Calculated properties

Task: estimate the r2SCAN meta-GGA result for one impact of a neutral 5 eV Cl atom on chlorine-terminated silicon (100) in the 2×1 reconstruction (one Cl at each end of every dimer) (incident along the normal, aimed at a point 0.1 Å from the highest Si atom, on a line that passes 0.75 Å from Cl 1.9 Å above the top and 0.10 Å from Si at the top, slab at 0 K) (remark: not checked against measurements; one trajectory, not a mean).
Answer: lasting energy change (of the relaxed slab holding the Cl and whatever left it, at rest, over the untouched slab and the free projectile) -1.32 eV